Calculated properties

| compound | symmetry | case | theory | result |
|---|---|---|---|---|
| Sc2IrCrO8 | Cmmm | neutral Ir-on-Sc antisite, 24-atom cell | PBEsol | density of states within about 0.4 eV of the Fermi energy 0.483 states/eV per atom; DOS spin polarization near EF 20.89 %; net spin magnetic moment per cell 2.437 Bohr magnetons; max. atomic spin moment ms 1.522 Bohr magnetons |
| niobium molybdenum nitride NbMoN | No. 156 | neutral native Nb interstitial (Nb_i), 27 atoms per supercell | MS-PBEl | density of states within about 0.4 eV of the Fermi energy 0.500 states/eV per atom |
| W-Mo-Al compound WMoAl2 | No. 99 | - | PBEsol | density of states within about 0.4 eV of the Fermi energy 0.530 states/eV per atom |
| W-Rh-Sn compound WRh6Sn | No. 123 | neutral Rh vacancy (V_Rh) (next to 8 Rh and 4 Sn), 32 atoms per supercell | HSE12 | density of states within about 0.4 eV of the Fermi energy 0.320 states/eV per atom |
| La-Y-In compound LaY2In6 | No. 191 | neutral Y-on-In antisite (Y_In), 27 atoms per supercell | mBEEF | density of states within about 0.4 eV of the Fermi energy 0.450 states/eV per atom |
| hafnium zirconium nickel germanide HfZrNi2Ge4 | No. 99 | W on the Zr site (W_Zr), site fraction 1/4 | r2SCAN+rVV10+SOC | density of states within about 0.4 eV of the Fermi energy 0.594 states/eV per atom |
| In2Al4N3P3 | P1 | Zn substituting for In (site 1 of 2), 1 in 4 | PBEsol | density of states within about 0.4 eV of the Fermi energy 0.139 states/eV per atom |
| WVS2Se2 | No. 6 | - | r2SCAN+D3(BJ) | density of states within about 0.4 eV of the Fermi energy 0.184 states/eV per atom; DOS spin polarization near EF -43.82 %; max. atomic spin moment ms 0.971 Bohr magnetons |